Calculated properties

We ran ωB97M-V//ωB97X-D3(BJ) on gaseous GeCl2(OtBu) (name: (tert-butoxo)dichlorogermanium) and found that its change in the anion's energy on relaxing from the neutral's geometry is -1.05 eV. We ran optB88-vdW//rev-vdW-DF2 on CHCHCHCH_ads → CHCHCHC_ads + H_ads on silicon-terminated TiSi2(111) with the C54 structure (remark: not checked against measurements; the surface itself rearranges) and found that its reaction energy (each species adsorbed separately) is 0.13 eV. We ran PBEsol on the band of the antisymmetric C-H stretch of CH2 bonded to C and S (mixed with the antisymmetric C-H stretch of CH3 bonded to C; one mode per cell) at the reacting site after the step EtSH → SEt* + H* (EtSH dissociates at a bond to H) on pristine Co(0001) slab (cell covering 0.8 square nanometres) (remark: the product may have lower forms) and found that its mean length of the stretching bonds is 1.103 Å. When [Zn(HO2)2(H2O)3]⁰(aq) (trigonal bipyramidal, singlet, ligand bound by 2 O, protonated at O ×2; ligand, in any protonation state: peroxide) is calculated with B3LYP-D4/C-PCM with no outer waters, the highest harmonic wavenumber is 3815 cm-1. We ran PBEsol + Kubo-Greenwood on randomly distributed Mo vacancies in trimolybdenum silicide in Pm-3n (8% of Mo sites, equivalent to 6.2 per 100 total lattice sites, no thermal vibrations, isotropic average) (remark: not checked against measurements) and found that its residual resistivity is 104 μΩ cm and its residual resistivity per defect concentration is 17 μΩ cm per % of sites. When the reaction 1/2 F2(g) → F(surface) on F-covered Al(110) at a coverage of 4.4 F atoms/nm², starting from the clean surface (simulation cell with a 0.90 nm² cross-section parallel to the surface) is calculated with r2SCAN+rVV10 (remark: this method missed its lab check; a rebuilt layer, which a real surface needn't reach), the mean reaction energy (from zero up to this coverage) is -4.72 eV and the mean reaction energy (from 2.2 per nm² up to this coverage) is -4.91 eV. When RuF* → Ru* + F* on C-precovered Ru(0001) (3.9 C/nm²) (1.02 nm² of surface per periodic cell) is calculated with harmonic transition-state theory on rev-vdW-DF2 (remark: this method missed its lab check on clean surfaces' barriers; the search may have missed a lower arrangement of the layer), the log10 of the forward rate constant in s⁻¹ (200 °C) is 0.6, the log10 of the forward rate constant in s⁻¹ (300 °C) is 2.7, the log10 of the forward rate constant in s⁻¹ (400 °C) is 4.2 and the log10 of the backward rate constant in s⁻¹ (300 °C, per site at unit coverages) is 11.2. We ran rev-vdW-DF2 on SnCl4 on clean Ir(111) (coverage 0.98 per nm², reacted: split into SnCl3 (on Ir) and Cl (on Ir), 1 Sn-Cl bond opened) (remark: the same calculation in r2SCAN+rVV10 missed its lab check; other products may be lower) and found that its reactive adsorption energy from the gas (negative if exothermic) is -3.17 eV. We ran HSE06 on Al in an interstitial position in hafnium dioxide in Pca2_1 (at the energy minimum of the migration path) (remark: not checked against measurements) and found that its relaxation volume (charge +1, Fermi level at the valence band top) is 11.3 Å³ and its relaxation volume (charge +1, Fermi level at the conduction band bottom) is 12.7 Å³. When a regular C-C bond near the SiO2/4H-SiC interface (polar faces, model 4) (1.1 Å into the 4H-SiC from interface 1, the Si face, (0001), of 4H-SiC against SiO2, at a site bonded to 1 C + 3 Si) is calculated with TASK (remark: one site in one model; the same calculation in HSE06 missed its lab check), the effective correlation energy U (charge -1) is -0.57 eV. We ran PBE0-D3(BJ)/SMD//B3LYP-D4 on Si–O bond cleavage in the silicon cluster model SiH2(SiH3)-OH by HF in aqueous solution (3 additional explicit H₂O, etchant at 1 mol L⁻¹, associative reaction path) (remark: this method missed its lab check; no saddle was found, so a constrained structure stands in for it) and found that its Gibbs energy of the third transition state relative to the separated reactants (Si-O breaks, 25 °C) is 19.7 kJ/mol. When the gas-phase reaction SnMe(NMe2)3 + NH3 → SnMe(NH2)(NMe2)2 + HNMe2 is calculated with r2SCAN-D4//PBE0-D3(BJ) (remark: not checked against measurements; the barrier from the reactants' complex may be much higher), the activation enthalpy at 298 K (one step, from separated reactants) is 28.6 kJ/mol.